Simulation summary

According to r²SCAN, Ba3ScGa2O8 [C2/m, no. 12] has an effective density of valence states at 300 K of 1.5e+20 per cm³, a distance to the next valence band of its spin of 0.00 eV and a distance to the valence top of the other spin of 0.01 eV.
At the r2SCAN+rVV10 level, CsMgPO4·6H2O [P63mc] shows an effective density of valence states at 300 K of 1.7e+21 per cm³ and a distance to the next valence band of 0.00 eV.
According to r²SCAN, K3AmSi2O7 [Cmcm, no. 63] has an effective density of valence states at 300 K of 8.6e+20 per cm³, a distance to the next valence band of its spin of 0.00 eV and a distance to the valence top of the other spin of 2.29 eV.
At the r²SCAN level, Eu3MgTa2O9 [P-3m1] shows an effective density of valence states at 300 K of 2.8e+21 per cm³ and a distance to the next valence band of its spin of 0.00 eV.
According to r2SCAN+U, Sr3GdCoO6 [R-3c] has an effective density of valence states at 300 K of 5.3e+19 per cm³, a distance to the next valence band of its spin of 0.18 eV and a distance to the valence top of the other spin of 0.05 eV.
According to r²SCAN, Eu3SbO7 [Cmcm, no. 63] has an effective density of valence states at 300 K of 5.7e+19 per cm³, a distance to the next valence band of its spin of 0.15 eV and a distance to the valence top of the other spin of 1.00 eV.
At the r²SCAN level, Rb2CuCl4·2H2O [P4_2/mnm, no. 136] shows an effective density of valence states at 300 K of 3.8e+19 per cm³, a distance to the next valence band of its spin of 0.21 eV and a distance to the valence top of the other spin of 0.17 eV.
According to HSE06 + spin-orbit coupling, LaBiOSe2 [P4/nmm, no. 129] has an effective density of valence states at 300 K of 4.4e+19 per cm³.
At the r2SCAN+U level, BaNi2F6 [P-31m] shows an effective density of valence states at 300 K of 3e+20 per cm³, a distance to the next valence band of its spin of 0.07 eV and a distance to the valence top of the other spin of 0.18 eV.
At the r2SCAN+U level, Gd4Cr4O11 [P1, no. 1] shows an effective density of valence states at 300 K of 3.3e+20 per cm³, a distance to the next valence band of its spin of 0.82 eV and a distance to the valence top of the other spin of 0.07 eV.
According to r2SCAN+U, KPbMoF6 [P-31c, no. 163] has an effective density of valence states at 300 K of 2.2e+21 per cm³, a distance to the next valence band of its spin of 0.00 eV and a distance to the valence top of the other spin of 1.99 eV.
At the r2SCAN+U level, K2UI2Cl4 [C2/m, no. 12] shows an effective density of valence states at 300 K of 6e+19 per cm³, a distance to the next valence band of its spin of 0.08 eV and a distance to the valence top of the other spin of 0.51 eV.
At the r2SCAN+rVV10 level, KRhH2F8 [P-1, no. 2] shows an effective density of valence states at 300 K of 1.3e+21 per cm³ and a distance to the next valence band of its spin of 0.47 eV.
At the r2SCAN+rVV10 level, C7H17EuO11 [P-1, no. 2] shows an effective density of valence states at 300 K of 1.4e+21 per cm³, a distance to the next valence band of its spin of 0.00 eV and a distance to the valence top of the other spin of 0.15 eV.
At the r2SCAN+rVV10 level, C10H12Cl4MnN2 [P-1] shows an effective density of valence states at 300 K of 6.4e+20 per cm³, a distance to the next valence band of its spin of 0.02 eV and a distance to the valence top of the other spin of 1.41 eV.
At the r2SCAN+rVV10 level, Cs4YNp3S8 [R-3m, no. 166] shows an effective density of valence states at 300 K of 6.4e+19 per cm³, a distance to the next valence band of its spin of 0.00 eV and a distance to the valence top of the other spin of 2.18 eV.